Calculated properties

SrRhBi2 (112) in Cmcm, no. 63 / r²SCAN+rVV10 / E_surf 0.66 J m-2
Sc8RuAg2 (100) in C2/m, no. 12 / r2SCAN / E_surf 1.21 J m-2
Y3AlN2 (0001) in P63/mmc, no. 194 / r2SCAN / E_surf 1.58 J m-2
NaBi3O4Cl2 (110) in Amm2, no. 38 / r²SCAN+rVV10 / E_surf 0.85 J m-2
NbPt2 (001) in Immm, no. 71 / PBEsol / E_surf 2.59 J m-2
Ca4Al6O13 (tetracalcium trialuminate) in I-43m, no. 217, (110) face / r2SCAN / E_surf 1.34 J m-2
ordered Ga0.75Al0.25P (331) in P-43m, no. 215 / r2SCAN (remark: may be polar) / E_surf 1.20 J m-2
AgIn5Te8 in P-42m, (001) surface / r2SCAN (remark: may be polar) / E_surf 0.25 J m-2